DFT results

Crystal; Space group; Method; Result
Ir4PtAl5; P4/mmm; r2SCAN; maximum ρλ over the transport axes 25.0 ×10⁻¹⁶ Ω m²
Hf2ZrSi; Cmcm; r2SCAN; "nearest-neighbour Hf–Si distance 2.72 Å; nearest-neighbour Zr–Si distance 2.81 Å"